Calculated properties

1. rhombohedral SnGaRu2Sc4 [R-3m]: r2SCAN meta-GGA cell length a 4.680 Å, unit-cell parameter c 23.02 Å
2. hexagonal Ga3Pd2RhMg3 [P-62m], Mg-site Li (LiMg), 1 in 9: r2SCAN meta-GGA cell length a 7.266 Å, unit-cell parameter c 3.127 Å, ⟨dNN⟩ (dopant site, 13-fold coordination) 2.870 Å, atomic volume change ΔΩ/Ω0 -0.751 %